Simulation summary

Measurements on As2Te3 (C2/m) find a band gap of 1.0 eV (298 K). Within DFT-HSE06, β-As2Te3 (R-3m) is found to have a computed energy band gap of 0.55 eV.